## vitreous TiO<sub>2</sub>, reaction Ti-O + NH3 → Ti-NH2 + H-O of one molecule with one Ti-O bond, local geometry of one site selected for a low transition state: Ti–O 1.78 Å, Ti–O–Ti 131°, 5 O nearest neighbours at the attacked Ti, 2 Ti at the leaving O
rev-vdW-DF2 on r2SCAN+rVV10 geometries results
remark: barely checked against measurements; a learned potential made the glass; other bonds change too; probably about 0.2 eV too low, to judge by coupled cluster on molecules; the search is unsure in glasses with a metal; the attacked bond doesn't fully break
transition-state energy (relative to the free gas and the empty glass): 0.67 eV
activation barrier (from the molecule's lowest state beside the bond): 1.10 eV

## vitreous SiO<sub>2</sub>, reaction Si-O + H2O → Si-OH + H-O of one molecule with one Si-O bond, site selected for a low-lying product state, Si–O distance 1.65 Å, first shell of 4 O for the attacked Si and 2 Si for the leaving O, Si–O–Si = 157°
r2SCAN+rVV10 results
remark: barely checked against measurements; a learned potential made the glass; probably about 0.2 eV too low, to judge by coupled cluster on molecules
transition-state energy (relative to the free gas and the empty glass): 0.36 eV
activation barrier (from the molecule's lowest state beside the bond): 0.46 eV

## bare Ru(0001), reaction [C2H5O]* + Ru(PhEt)(Et-chd) → [C2H5O]Ru(PhEt)* + Et-chd (Ru(PhEt)(Et-chd) = (1-ethyl-1,4-cyclohexadiene)(ethylbenzene)ruthenium) at a full inhibitor layer of ethanol (bound by EtOH → C2H5O* + ½ H2; 5.7 per nm²), 1.57 nm² cell
optB88-vdW//r2SCAN+rVV10 results
remark: not checked against measurements; from a constrained structure, not a true saddle; the products lie above the transition state
transition-state energy (relative to the separated reactants): 1.31 eV

## pristine TiN(100), reaction [C2F3O2]* + MoO2Cl2 → Cl* + [C2F3O2]MoO2Cl* at a full inhibitor layer of CF3COOH (bound by CF3COOH → C2O2F3* + ½ H2; 5.6 per nm²), surface cell area 1.78 nm²
optB88-vdW//r2SCAN+rVV10 results
remark: not checked against measurements; from a constrained structure, not a true saddle
transition-state energy (relative to the separated reactants): 3.20 eV
activation barrier (from the adsorbed state): 3.55 eV

## amorphous Al2O3 with 7.2 OH per nm², reaction [C4H10O3Si]H* + MoCl5 → [C4H10O3Si]MoCl4* + HCl at a full inhibitor layer of butyltrihydroxysilane (bound by Si(nBu)(OH)3 + OH* → SiC4H11O3* + H2O; 3.6 per nm²), less one molecule per cell,, 1.11 nm² cell
r2SCAN+rVV10 results
remark: not checked against measurements; one patch of a glass that a learned potential made; the reference layer relaxed to a lower form; the slab has a lower form
transition-state energy (relative to the separated reactants): -0.32 eV
activation barrier (from the adsorbed state): 0.91 eV
reaction energy (from the separated reactants to the separated products): -0.70 eV

## fluorosilicate glass (SiOF) with 7% F (modelled as Si36F8O68), reaction Si-O + H2 → Si-H + H-O of one molecule with one Si-O bond, at one 1.63 Å bond picked for a low product, with the attacked Si bonded to 4 O, and the leaving O to 2 Si at an angle of 123° to the bond
r2SCAN+rVV10 results
remark: barely checked against measurements; the glass is a bond-switching model; probably about 0.2 eV too low, to judge by coupled cluster on molecules
transition-state energy (relative to the free gas and the empty glass): 2.24 eV
activation barrier (from the molecule's lowest state beside the bond): 2.26 eV

## vitreous HfSiO<sub>4</sub>, reaction Si-O + H2 → Si-H + H-O of one molecule with one Si-O bond, for one 1.62 Å Si–O bond chosen for a low-energy transition state, attacked Si bonded to 4 O, leaving O bonded to 1 Si and 2 Hf at 98° and 155° to that bond
rev-vdW-DF2 on r2SCAN+rVV10 geometries results
remark: barely checked against measurements; a learned potential made the glass; other bonds change too; probably about 0.2 eV too low, to judge by coupled cluster on molecules; the search is unsure in glasses with a metal; the attacked bond doesn't fully break
transition-state energy (relative to the free gas and the empty glass): 1.44 eV
activation barrier (from the molecule's lowest state beside the bond): 1.17 eV

## hydrogenated amorphous silicon carbonitride (SiCN:H) with 39% H (modelled as Si36N22C28H54), reaction Si-H + H2S → Si-SH + H2 of one molecule with one Si-H bond, at one 1.49 Å bond picked for a low transition state, with the attacked Si bonded to 1 H, 2 N and 1 C, and the leaving H to 1 Si
rev-vdW-DF2 on r2SCAN+rVV10 geometries results
remark: barely checked against measurements; the glass is a bond-switching model; other bonds change too; probably about 0.2 eV too low, to judge by coupled cluster on molecules
transition-state energy (relative to the free gas and the empty glass): 1.25 eV
activation barrier (from the molecule's lowest state beside the bond): 1.75 eV

## amorphous Si<sub>3</sub>N<sub>4</sub> film surface with NH<sub>2</sub> and NH site densities of 4.3 and 4.3 nm⁻², respectively, reaction [C2H3O2]* + Ru(tmm)(CO)3 → [C2H3O2]Ru(tmm)(CO)2* + CO (Ru(tmm)(CO)3 = tricarbonyl(trimethylenemethane)ruthenium) at a full inhibitor layer of acetic acid (bound by AcOH + NH2* → C2H3O2* + NH3; 4.3 per nm²), surface cell area 1.16 nm²
rev-vdW-DF2//r2SCAN+rVV10 results
remark: not checked against measurements; an unconfirmed saddle; its edge-sharing tetrahedra may be unusually reactive; one patch of a glass that a learned potential made; the slab has a lower form
transition-state energy (relative to the separated reactants): 1.36 eV
activation barrier (from the adsorbed state): 1.92 eV

## OH-covered Cu<sub>2</sub>O(100) (5.6 bridging OH per nm²), a model for native Cu oxide, reaction Ru(EtCp)2 → C14H17Ru* + H* (by C-H scission; Ru(EtCp)2 = bis(ethylcyclopentadienyl)ruthenium) at a full inhibitor layer of butylphosphonic acid (bound by BuPO3H2 + OH* → PC4H10O3* + H2O; 5.6 per nm²), less one molecule per cell,, surface cell area 1.43 nm²
HSE06-D3(BJ)//r2SCAN+rVV10 results
remark: not checked against measurements; a surface atom is drawn up, over an unknown barrier; from a constrained structure, not a true saddle; the reference layer relaxed to a lower form
transition-state energy (relative to the separated reactants): 3.03 eV
activation barrier (from the adsorbed state): 3.73 eV
shift of the transition-state energy by the inhibitor (inhibited less uninhibited surface, each at its best site): 2.58 eV

## clean stepped Si(001)-2×1 with rebonded SB steps, reaction GeCl2(g) → GeCl2* (addition to dangling bonds; the Ge atom bridges the two sites) at the two atoms of the upper terrace's last dimer (bare Si and bare Si), 4.73 nm² supercell
rev-vdW-DF2//r2SCAN+rVV10 results
remark: r2SCAN+rVV10 missed its lab check on barriers; a lower path may exist; other bonds change too; the steps were kept buckled, though a level form with spins is lower in some methods
transition-state energy (relative to the separated reactants): -1.00 eV
reverse barrier: 0.36 eV

## clean Mo(110) surface, reaction [CH3O3S]* + Mo(CO)6 → [CH3O3S]Mo(CO)5* + CO at a full inhibitor layer of methanesulfonic acid (bound by MeSO3H → CH3SO3* + ½ H2; 5.9 per nm²), less one molecule per cell,, surface cell area 1.54 nm²
optB88-vdW//r2SCAN+rVV10 results
remark: not checked against measurements; the reference layer relaxed to a lower form
transition-state energy (relative to the separated reactants): 0.55 eV
activation barrier (from the adsorbed state): 1.15 eV
reaction energy (from the separated reactants to the adsorbed products): 0.15 eV
reaction energy (from the separated reactants to the separated products): 0.35 eV